Computed values

According to DFT (r2SCAN), rhombohedral Ca2Cu3Sn [R-3m, no. 166] (on the lattice of Ca2Pt3Sn) has a calculated band gap of 0.00 eV.
At the optB88-vdW level, hexagonal BaRh2Ga3 [P6/mmm, no. 191] shows a calculated band gap of 0.00 eV.
At the M05-2X level, orthorhombic InHI [Immm, no. 71] shows a calculated band gap of 3.89 eV.
According to DD-PBE0, tetragonal YBiO2I2 [P4mm, no. 99] (+3% biaxial strain in the (001) plane) has a calculated band gap of 2.67 eV.
According to hybrid DFT (HSE06), YCuAl5 [P4/mmm] has a calculated band gap of 0.00 eV.
According to DFT (PBEsol), Y10PN [P2/m] (+3% biaxial strain in the (001) plane) has a calculated band gap of 0.00 eV.
At the PBE0 level, Ga3AlPAs3 [P3m1] (+2% biaxial strain in the (0001) plane) shows a calculated band gap of 2.01 eV.
According to DFT (r2SCAN), trigonal In2GaP3 [P3m1, no. 156] (-1.5% biaxial strain in the (0001) plane) has a calculated band gap of 1.03 eV.
According to hybrid DFT (HSE06), AuCu2SbS4 [I-42m] (+1% uniaxial strain along [001]) (remark: doubtful) has a calculated band gap of 0.54 eV.
At the hybrid DFT (HSE06) level, tetragonal ordered PtIn0.2Al0.8 [P4/mmm, no. 123] (on the lattice of Rh5InAl4) shows a calculated band gap of 0.00 eV.
At the HSE12 level, tetragonal Pt5Ag [P4/mmm, no. 123] shows a calculated band gap of 0.00 eV.
According to rev-vdW-DF2, cubic Pt6Zn2N [Fm-3m, no. 225] has a calculated band gap of 0.00 eV.